First-principles data

- a bilayer of α-In2Se3-type In2S3 (fourfold side up) on α-In2Se3-type In2S3 (fourfold side down) sliding from AbBcA BaCcB to AbBcA CbAaC stacking, at -4% biaxial strain, sites lettered from the bottom, anions in capitals: DFT-LDA (remark: not checked against measurements; a layer's own planes slip at some shifts, so it may keep its form only by symmetry; a change to the β form may be easier than sliding) sliding activation barrier Ea 16.46 meV per unit cell, sliding energy barrier per unit area 1.410 meV Å⁻²
- In₂Te₃ bilayer (α-In₂Se₃ type) with the upper layer fourfold side down on the lower layer fourfold side up, sliding from AcBbA BcCaB to AcBbA CaAbC, stacking written from the bottom layer up, anion sites capitalized: optB86b-vdW (remark: not checked against measurements; a layer's own planes slip at some shifts, so it may keep its form only by symmetry; sensitive to the choice of valence shells; a change to the β form may be easier than sliding) sliding activation barrier Ea 26.45 meV per unit cell, sliding energy barrier per unit area 1.624 meV Å⁻²